Compound	Case	Theory	Remark	log10(k/s⁻¹) from the adsorbed state at 250 °C
amorphous SiO2 surface with an OH density of 4.1 nm⁻²	reaction [C4H12NSi]* + Ru(C6H6)(chd) → [C4H12NSi]Ru(C6H6)* + chd (Ru(C6H6)(chd) = (benzene)(1,3-cyclohexadiene)ruthenium) at a full inhibitor layer of bis(dimethylamino)dimethylsilane (bound by SiMe2(NMe2)2 + H* → SiC4H12N* + C2H7N; 2.1 per nm²), less one molecule per cell,, at a gas pressure of 10 Pa, in a 1.45 nm² simulation cell	transition-state theory on HSE06-D3(BJ)//r2SCAN+rVV10	not checked against measurements; a spectator ligand has slipped on or left its metal; an unconfirmed saddle; one patch of a glass that a learned potential made; the reference layer relaxed to a lower form; the slab has a lower form; with estimated vibrations	-14.9